First-principles data

[HLE16] HfBaSe3(001) surface [#63], 10.4 Å slab: EA = 4.39 eV
[HSE06+D3(BJ)] BrCl [Cmcm], neutral H interstitial, 32-atom cell: computed maximum gap around the Fermi energy = 1.403 eV, computed electronic gap between occupied and empty levels = 0.728 eV, total magnetization of the cell = 1 μ_B, largest local spin magnetic moment μ_spin = 0.242 μ_B
[vdW-DF-cx] ZnMo2Ti3, (101)-cut slab, thickness ≈ 9 Å, indexed as {310} in the underlying cubic cell: mean density of states in a window of roughly ±0.2 eV centred on EF = 1.084 states/eV per atom
[DFT (PBEsol)] PdRu2Hf3, (101)-cut slab, slab thickness ca. 12 Å, Miller indices {310} in the underlying cubic lattice, Co substitution at the outermost Ru positions: magnetic moment per atom = 0.02 Bohr magnetons per atom
[mBEEF] Fe3Ni [Immm] (remark: doubtful: it includes the strain energy of another functional's geometry): formation enthalpy = -0.05 eV/atom
[hybrid DFT (HSE06)] SrO2 [Immm], (100) surface, 6.3 Å film: EA = 0.89 eV
[DFT (r2SCAN)] YLaP2(10-10) surface [#166], 10.6 Å slab: computed energy band gap = 0.18 eV
[HISS] Pd2Mg(100) surface [#62], 10.9 Å slab: computed energy band gap = 0.00 eV
[sX-LDA] fluorite-type platinum dialuminide(311) surface, 14.2 Å slab: workfunction = 4.50 eV
[DFT (r2SCAN)] Ba2Cu4Zn5 [C2/m], (100) surface, 10.2 Å film: average nearest-neighbor distance = 2.544 Å, geometric slab thickness excluding atomic radii = 9.764 Å, shortest interatomic distance = 2.343 Å
[hybrid DFT (HSE06)] Al2Se3 (aluminium selenide), (110)-cut slab, film thickness ~7 Å: computed minimum direct band gap = 3.175 eV
[DFT (PBEsol)] Au4MgBa2Ge3 [#21], In-for-Ge substitution (In_Ge) (5-fold site), 1/9 substitution: mean density of states in a window of roughly ±0.4 eV centred on EF = 0.448 states/eV per atom
[BEEF-vdW] AlCuLu(10-10) surface [#189], 12.1 Å slab (remark: doubtful: it includes the strain energy of another functional's geometry): surface energy σ = 1.57 J/m2
[DFT (PBEsol)] HfSc2Mg(10-10) surface [#166], 4.6 Å slab: surface energy σ = 1.43 J/m2
[DFT (PBEsol)] AlAgSiS4 [#82], Ni-for-Al substitution (Ni_Al), 1/5 substitution: total magnetization of the cell = 3 μ_B, largest local spin magnetic moment μ_spin = 1.270 μ_B
[hybrid DFT (HSE06)] ZrHfCS [#164], Br-for-S substitution (Br_S), 1/8 substitution: energy of substitution = 2.52 eV
[hybrid DFT (HSE06)] TlAgI2(100) surface [#140], 12.3 Å slab: ionization potential = 6.58 eV
[rev-vdW-DF2] ordered Hf0.5Ti0.5N(11-20) surface [#194], 7.7 Å slab: mean density of states in a window of roughly ±0.2 eV centred on EF = 0.437 states/eV per atom
[BEEF-vdW] Mg2CrCo3S8 [R-3m], Zn substituting for Co, 1 in 6 (remark: not the ground state; doubtful: the moment doesn't fit the electron count, so bands are partly filled on this k-mesh): computed maximum gap around the Fermi energy = 0.382 eV, computed electronic gap between occupied and empty levels = 0.000 eV
[DFT (r2SCAN)] In5S7 [#12], Te-for-S substitution (Te_S) (site 3 of 4), 1/21 substitution: energy of substitution = 0.86 eV
[DFT (LDA)] ordered In0.5Ga0.5P0.5As0.5 [#6], neutral Ga-site vacancy (V_Ga) (site 2 of 3), periodic cell with 24 atoms: computed electronic gap between occupied and empty levels = 0.000 eV
[v2-sregTM] Co12Sc2P7 [#174], neutral Co on the Sc site (Co_Sc) (12-fold site), periodic cell with 42 atoms (remark: doubtful: the average over energy may be far from the value at the Fermi level itself, and can even change the other way): mean density of states in a window of roughly ±0.4 eV centred on EF = 0.589 states/eV per atom, DOS spin polarization near EF = -5.19 %
[N12] CuSe2 (copper diselenide), (10-10)-cut slab, approximately 10 Å thick, with Te on the outermost Se sites: mean density of states in a window of roughly ±0.2 eV centred on EF = 0.509 states/eV per atom
[PET-OMat-S (machine-learned potential)] Mn3NbTiHf [#139]: polycrystalline transverse sound velocity = 2.555 km s⁻¹, Debye temperature from elastic constants = 349.9 K
[hybrid DFT (HSE06)] FeRuLaP2 [#119], Zr-for-La substitution (Zr_La), 1/5 substitution: mean density of states in a window of roughly ±0.4 eV centred on EF = 0.284 states/eV per atom
[DFT (r2SCAN)] ordered K0.25Na0.75NbO3 [#229] (remark: doubtful): hole effective mass (harmonic mean over directions) = 1.556 m_0
[DFT (r2SCAN)] MgLiCsS2 [#119]: computed energy band gap = 3.82 eV
[DFT (r2SCAN)] ZnY2Sb4 [#115], Bi-for-Sb substitution (Bi_Sb) (site 3 of 3), 1/16 substitution: mean density of states in a window of roughly ±0.4 eV centred on EF = 0.281 states/eV per atom
[hybrid DFT (HSE06)] ordered SrNi2Ge0.5Si0.5(10-10) surface [#164], 7.0 Å slab: workfunction = 2.99 eV
[DFT (r2SCAN)] In2FeO4 [#141]: lattice parameter along the a axis = 6.345 Å, unit cell dimension c = 8.974 Å
[MACE-MPA-0+D3(BJ) (machine-learned potential)] Hg7MnS8 [#42], closely spaced dopants: defect pairing energy (negative when pairing is favourable) = 0.055 eV
[BEEF-vdW] TaNi2Au [Fmmm]: volume per atom = 14.3 Å3/atom